DFT results

## amorphous SiO₂ with a surface OH density of 4.1 nm⁻², band of the Si-O stretch of O bonded to Hf and Si (mixed with the motion of the slab's own bonds; one mode per cell) at the reacting site after the step O-H* + HfCl4 → O-HfCl3* + HCl, simulation cell of 1.5 nm²
DFT (PBEsol) results
remark: one small patch, and a learned potential made the glass; the product may have lower forms
mean length of the stretching bonds: 1.599 Å